DFT results

| crystal | space group | case | functional | remark | result |
|---|---|---|---|---|---|
| Ti3In | No. 225 | - | v2-sregTM | - | theoretical band-gap energy 0.0 eV |
| Bi4Sb2Se4Te5 | No. 8 | two-dimensional crystal, number of layers: 1 | rVV10 | doubtful | VBM depth below vacuum 5.5 eV |